Computed values

With r2SCAN+U, we obtain for monoclinic Cs2PbV3F12 (space group No. 12) a valence-band hole effective mass at an angle of 15° to the reciprocal axis c* of 3.4 m_0 and an effective hole mass parallel to b of 9.9 m_0.
With r2SCAN+rVV10, we obtain for monoclinic SrAgBr2Cl (space group No. 11) an effective hole mass parallel to b of 0.88 m_0 and an a-axis hole effective mass of 3.5 m_0.
Calculations on triclinic PbBe2(BO3)2 (space group No. 2) with DFT (r2SCAN) yield a mh* at 18° from [10−1] of 1.4 m_0, a mh* at 15° from [101] of 2.0 m_0 and an effective hole mass at 15 degrees from the direction perpendicular to the a–c plane of 2.3 m_0.
Calculations on K2Zn3SnP4 (space group Cm) with DFT (r2SCAN) yield an effective hole mass parallel to b of 0.19 m_0, a mh* (6° from c) of 0.77 m_0 and a mh* (6° from a*) of 4.3 m_0.
With DFT (r2SCAN), we obtain for monoclinic Ba2Fe2P2N (space group No. 12) a mh* (11° from a*) of 1.5 m_0, an effective hole mass parallel to b of 2.2 m_0 and a mh* (11° from c) of 3.5 m_0.
With r2SCAN+rVV10, we obtain for monoclinic Rb2PuI4Br2 (space group No. 12) an effective hole mass parallel to b of 0.60 m_0, a mh* (2° from c) of 1.2 m_0 and a mh* (2° from a*) of 13 m_0.
With DFT (r2SCAN), we obtain for CaZnSnAs2 (space group Cmc21) an effective hole mass parallel to b of 0.40 m_0, an a-axis hole effective mass of 0.82 m_0 and an effective hole mass along the crystallographic c axis of 0.92 m_0.
With DFT (r2SCAN), we obtain for rhombohedral Ca2PbUO6 (space group No. 146) a hole effective mass in the ab plane of 4.2 m_0 and an effective hole mass along the crystallographic c axis of 2.0 m_0.
With DFT (r2SCAN), we obtain for RbOsF8 (space group P4/nmm) an effective hole mass along the crystallographic c axis of 47 m_0.
With DFT (r2SCAN), we obtain for tetragonal KNaLaBiO5 (space group No. 129) a hole effective mass in the ab plane of 1.7 m_0.
With r2SCAN+rVV10, we obtain for monoclinic BaLaBi2S6 (space group No. 14) a mh* at 28° from [10−1] of 0.51 m_0, a mh* at 33° from [101] of 1.9 m_0 and an effective hole mass parallel to b of 17 m_0.
With DFT (r2SCAN), we obtain for monoclinic Cu2SiS3 a mh* (8° from c) of 0.48 m_0, a mh* (8° from a*) of 1.4 m_0 and an effective hole mass parallel to b of 3.4 m_0.
Calculations on tetragonal YSbO4 (space group No. 88) with DFT (r2SCAN) yield a hole effective mass in the ab plane of 5.5 m_0 and an effective hole mass along the crystallographic c axis of 5.0 m_0.
With DFT (r2SCAN), we obtain for weberite Sr2Sb2O7 an effective hole mass along the crystallographic c axis of 1.3 m_0, an effective hole mass parallel to b of 1.8 m_0 and an a-axis hole effective mass of 6.4 m_0.
Calculations on monoclinic YbReN3 (space group No. 15) with DFT (r2SCAN) yield a valence-band hole effective mass at an angle of 20° to the reciprocal axis c* of 9.4 m_0, a hole mass 20° off the a-axis of 15 m_0 and an effective hole mass parallel to b of 20 m_0.
Calculations on Ca2SnGeTe4 (space group P2/m) with r2SCAN+rVV10 yield an effective hole mass parallel to b of 0.35 m_0, a mh* (14° from a*) of 0.38 m_0 and a mh* (14° from c) of 0.52 m_0.